Crystal	Space group	System	Theory	Remark	Result	expt.
tetragonal Nb₃Si₂	P4/mbm, #127	silver substitutional on silicon (Ag_Si), 1 in 12	DFT (r2SCAN)	-	substitution energy 2.28 eV	-
monoclinic ZrS₃	P2₁/m, #11	vanadium substitutional on zirconium, 1 in 8	r²SCAN+rVV10	-	calculated widest gap near the Fermi level 1.189 eV; calculated gap between filled and empty levels 1.189 eV	undoped ZrS3 (ZrSe3 type, P21/m): optical gap 2.08 eV (single crystal, indirect exciton gap, E perpendicular to b, optical absorption)
stishovite (SiO2)	P42/mnm	(110) surface, 8.9 Å film	BKS (force field)	-	surface energy 2.99 J/m²	SiO2 (phase not stated): mean surface energy 0.3 J/m²
TiSSe	-	As substituting for S in a sheet, 1 in 12	DFT (r2SCAN)	-	work function 5.92 eV	-
trigonal MnSbTe	P3m1, #156	sheet, 1 layer	rev-vdW-DF2+SOC	doubtful	work function 4.77 eV	-
trigonal La₃Bi₂Te	P3̄m1, #164	-	MS0	-	density of states within about 0.2 eV of the Fermi level 0.392 states/eV per atom	-
orthorhombic Cu₂SiS₃	Cmc2₁, #36	indium substitutional on silicon (In_Si), 1 in 6	hybrid DFT (HSE06)	-	calculated widest gap near the Fermi level 2.153 eV; calculated gap between filled and empty levels 0.000 eV	undoped Cu2SiS3 (phase not stated): band gap 2.56 eV
trigonal PtCu₂	P3̄m1, #164	(112̄0) surface plane, 8.0 Å film	DFT (LDA)	-	work function 4.97 eV	-
Cu3SbSe4	I-42m	Si substituting for Cu (site 2 of 2), 1 in 24	SG4	doubtful: it includes the strain energy of another functional's geometry	substitution energy 0.32 eV	-
tetragonal YMnVSi₂	I4̄m2, #119	neutral silicon on the manganese site (Si_Mn), 25-atom cell, from the pure elements	r²SCAN+rVV10	doubtful	defect formation energy 0.72 eV	-
rhombohedral FrKCl₂	R3̄m, #166	(112̄0) surface plane, 7.0 Å film	DFT (PBEsol)	-	surface energy 0.22 J/m²	-
tetragonal BaMg₆Sn₂	P4/mmm, #123	lithium substitutional on magnesium (Li_Mg) (14-fold site), 1 in 24	DFT (r2SCAN)	-	lattice constant a 4.795 Å; lattice constant c 10.38 Å; mean distance from the doped site to its 14 nearest neighbours 3.274 Å; change in volume per atom -0.362 %	-
Ti2Ir3Sn2	R3m	(11-20) surface, 11.0 Å film	DFT (r2SCAN)	-	density of states within about 0.2 eV of the Fermi level 0.354 states/eV per atom	-
orthorhombic Sr₂Pt₄Al₃Si	C222, #21	lead substitutional on aluminum (Pb_Al) (4-fold site), 1 in 9	DFT (PBEsol)	-	substitution energy 1.68 eV	-
tetragonal FrTl₂Cl₃	I4/mmm, #139	-	DFT (PBEsol)	without LO-TO splitting	top optical phonon 145 cm⁻¹	-
Pd3Ag4	Immm	-	PET-MAD-S 1.6 (machine-learned potential)	-	bulk modulus 115 GPa	-